Within PET-OMat (a learned potential that was trained on PBE), at its own relaxed structure and not DFT's, CsOH (Cmc21) is found to have an E_form of -1.28 eV atom⁻¹. Experiment gives CsOH (Cmcm) a formation enthalpy of -417.2 kJ/mol (298 K). Within HSE06+D3, BaHo₂O₅Zn (Pnma) (remark: 4f levels left out) is found to have a calculated electronic band gap of 4.73 eV.